Computed values

## (110) Ti₃HfC₂N₂ surface in #99, slab thickness = 6.5 Å
PBEsol results
DOS within ~0.2 eV of EF: 0.294 states/eV per atom

## scandium antimonide Sc₂Sb, (101) slab, approximately 7 Å thick, with Lu on the outermost Sc sites
WC results
DOS within ~0.2 eV of EF: 1.660 states/eV per atom

## (110) intermetallic Co₃Al surface in #225, slab thickness = 5.9 Å
WC results
DOS within ~0.2 eV of EF: 1.294 states/eV per atom
spin polarization near the Fermi level: -65.86 %
max. atomic spin moment ms: 1.761 Bohr magnetons

## tantalum ruthenium rhodium germanide TaRuRhGe, (100) slab, thickness ≈ 8 Å
SCAN+rVV10 results
DOS within ~0.2 eV of EF: 0.700 states/eV per atom

## (100) intermetallic Pt₂NiZn surface in #139, slab thickness = 7.8 Å
AM05 results
DOS within ~0.2 eV of EF: 1.083 states/eV per atom
spin polarization near the Fermi level: -42.69 %
max. atomic spin moment ms: 0.675 Bohr magnetons

## (11-20) intermetallic Ta₄Mo₃ surface in #160, slab thickness = 4.5 Å
PBEsol results
DOS within ~0.2 eV of EF: 1.249 states/eV per atom

## intermetallic ZrNiAuAl, (10-10) slab, approximately 11 Å thick, with Zn on the outermost Au sites
PBEsol results
DOS within ~0.2 eV of EF: 0.580 states/eV per atom

## intermetallic Fe₅Rh, (100) slab, approximately 13 Å thick, with Cu on the outermost Fe sites
r2SCAN results
DOS within ~0.2 eV of EF: 0.493 states/eV per atom
spin polarization near the Fermi level: -45.85 %
max. atomic spin moment ms: 2.899 Bohr magnetons

## (001) intermetallic Pd₄Ag₃ surface in #139, slab thickness = 14.0 Å
HSE06 results
DOS within ~0.2 eV of EF: 0.390 states/eV per atom

## (100) Y₆BS₅ surface in #12, slab thickness = 9.4 Å
SG4 results
DOS within ~0.2 eV of EF: 0.451 states/eV per atom

## Zr2NbPd in P4/mmm, (110) surface, 7.1 Å film
HSE06 results
DOS within ~0.2 eV of EF: 1.072 states/eV per atom

## intermetallic Sr₂PdAuIn₄ in #38
rev-vdW-DF2 results
DOS within ~0.2 eV of EF: 0.416 states/eV per atom

## (010) TiAs2-type HfSb₂ surface, slab thickness = 18.7 Å
HISS results
DOS within ~0.2 eV of EF: 0.392 states/eV per atom

## intermetallic Ba₃Ag₅, (110) slab, approximately 9 Å thick, with La on the outermost Ba sites
mTASK results
DOS within ~0.2 eV of EF: 0.487 states/eV per atom

## hafnium nickel germanide HfNiGe in #62, (010) face, slab thickness = 9.6 Å
LDA results
DOS within ~0.2 eV of EF: 0.728 states/eV per atom

## Ti3Fe2Ga in P4/mmm
LDA results
DOS within ~0.2 eV of EF: 0.736 states/eV per atom